Calculated properties

B1 LiH was studied in r²SCAN, where its net magnetization equals 0.00 μ_B/atom.